DFT results

Crystal	System	Functional	Remark	E_t − E_v (+4/+3), a-InGa₃Zn₂O₈ [eV]	E_t − E_v (+3/+2), a-InGa₃Zn₂O₈ [eV]
near-interface C_O plus H in an a-HfO₂/a-InGa₃Zn₂O₈ stack	in the amorphous HfO₂, 0.1 Å away from interface 1	TASK	one site in one model; a metastable level in HSE06; the glass itself may hold the carrier; the passivant doesn't stay bonded at the defect; includes a wider rearrangement of the stack; its depth differs with its charge; the same calculation in HSE06 missed its lab check	1.97	2.36